First-principles data

HSE06 hybrid DFT gives tetragonal B2H8Zn (I4_122, No. 98) a calculated Eg of 6.23 eV. HSE06 hybrid DFT predicts that triclinic Cu5O12P2 (P-1, No. 2) has a calculated Eg of 1.71 eV. r2SCAN meta-GGA predicts that tetragonal Ge2Pd7Te (I4/mmm, No. 139) has a calculated Eg of 0.00 eV. r2SCAN+rVV10 predicts that Cs3SmEr2Se6 (C2/m) (remark: 4f levels left out) has a calculated Eg of 2.08 eV. r2SCAN+U predicts that orthorhombic cobalt tin fluoride CoSn2F11 (Ibam, No. 72) has a calculated Eg of 1.47 eV. r2SCAN meta-GGA gives K3PbRh3O8 (R-3m) a calculated Eg of 1.51 eV. HSE06 hybrid DFT predicts that trigonal sodium indium fluoride NaInF4 (P3_1, No. 144) has a calculated Eg of 6.56 eV. HSE06 hybrid DFT gives triclinic C24H30N4NiO2 (P-1, No. 2) a calculated Eg of 3.45 eV.